{"compound": "out-diffusion of Cl at the tetragonal MoSi2(112) surface with Si termination", "system": "1.2 Cl atoms/nm², from the lowest-energy site at a depth of 2.15–4.3 Å to the lowest-energy site within 2.15 Å below the surface", "method": "rev-vdW-DF2", "remark": "not checked against measurements; metastable, as a structure with a displaced host atom lies over 1 eV lower; the saddle leads to a state with a displaced host atom; not the effective barrier, as the route passes a lower minimum that would trap the atom", "ETS − EIS without zero-point energy [eV]": 0.31}